crystal & symmetry & method & result \\
\hline
BaPbGeO4 & P212121 & DFT-r2SCAN & mean Bader charge on barium atoms 1.63 e; mean Bader charge on lead atoms 1.33 e; mean Bader charge on germanium atoms 2.40 e; mean Bader charge on oxygen atoms -1.34 e \\
Pt2Te2Se & R-3m & r2SCAN+rVV10 & mean Bader charge on platinum atoms -0.28 e; mean Bader charge on tellurium atoms 0.38 e; mean Bader charge on selenium atoms -0.19 e \\
Mo$_6$AlGe & Pm$\bar{3}$, no. 200 & DFT-r2SCAN & mean Bader charge on molybdenum atoms -0.09 e; mean Bader charge on aluminum atoms 1.21 e; mean Bader charge on germanium atoms -0.66 e \\
Pt$_4$Cu$_3$Zn & I4/mmm, no. 139 & DFT-r2SCAN & mean Bader charge on platinum atoms -0.47 e; mean Bader charge on copper atoms 0.40 e; mean Bader charge on zinc atoms 0.70 e \\
Ho$_2$Mn$_{12}$P$_7$ & P$\bar{6}$, no. 174 & DFT-r2SCAN & mean Bader charge on holmium atoms 1.59 e; mean Bader charge on manganese atoms 0.58 e; mean Bader charge on phosphorus atoms -1.45 e \\
KEu2Cd2Sb3 & Pnma & r2SCAN+rVV10 & mean Bader charge on potassium atoms 0.75 e; mean Bader charge on europium atoms 1.32 e; mean Bader charge on cadmium atoms 0.13 e; mean Bader charge on antimony atoms -1.22 e \\
Ba$_2$CuTe$_2$F$_2$ & P$\bar{4}$m2, no. 115 & r2SCAN+rVV10 & mean Bader charge on barium atoms 1.55 e; mean Bader charge on copper atoms 0.16 e; mean Bader charge on tellurium atoms -0.77 e; mean Bader charge on fluorine atoms -0.86 e \\
Y$_4$HfN$_5$ & I4, no. 79 & DFT-r2SCAN & mean Bader charge on yttrium atoms 1.90 e; mean Bader charge on hafnium atoms 2.26 e; mean Bader charge on nitrogen atoms -1.97 e \\